Task: estimate the r²SCAN result for Hf2N2S (P6_3/mmc) (T = 600 K).
Answer: lattice contribution to the thermal conductivity 8.7 W/mK, isotopically pure lattice thermal conductivity 8.7 W/mK, lattice thermal conductivity κL for 100 nm grains 6.2 W/mK, thermal diffusivity of the lattice 3.2 mm²/s, volumetric specific heat at constant volume 2.71 MJ/(m³ K) and specific-heat-weighted anharmonic phonon linewidth in percent of frequency 1.7

Q: What does r²SCAN give for MgMnIn4S8 (R3m) (T = 300 K)?
A: The lattice contribution to the thermal conductivity is 5.2 W/mK, the isotopically pure lattice thermal conductivity is 5.2 W/mK, the lattice thermal conductivity κL for 100 nm grains is 2.3 W/mK, the thermal diffusivity of the lattice is 3.0 mm²/s, the volumetric specific heat at constant volume is 1.70 MJ/(m³ K) and the specific-heat-weighted anharmonic phonon linewidth in percent of frequency is 2.3.

Task: estimate the r²SCAN result for KCu2VS4 (Ama2) (T = 300 K).
Answer: lattice contribution to the thermal conductivity 0.44 W/mK, isotopically pure lattice thermal conductivity 0.44 W/mK, lattice thermal conductivity κL for 100 nm grains 0.41 W/mK, thermal diffusivity of the lattice 0.26 mm²/s, volumetric specific heat at constant volume 1.67 MJ/(m³ K) and specific-heat-weighted anharmonic phonon linewidth in percent of frequency 7.5

Task: estimate the r²SCAN result for TlCuAsO4 (C2/c) (T = 600 K).
Answer: lattice contribution to the thermal conductivity parallel to a 0.69 W/mK, lattice thermal conductivity along the b axis 0.92 W/mK and lattice thermal conductivity along [001] 0.50 W/mK